Ge1 Ti3 (Pm-3n, cubic)
functional: SCAN+rVV10
density of states within about 0.4 eV of the Fermi energy: 1.332 states/eV per atom

Co1 Ir2 Pd1 Si4 (Pm, monoclinic)
functional: PBEsol
density of states within about 0.4 eV of the Fermi energy: 0.299 states/eV per atom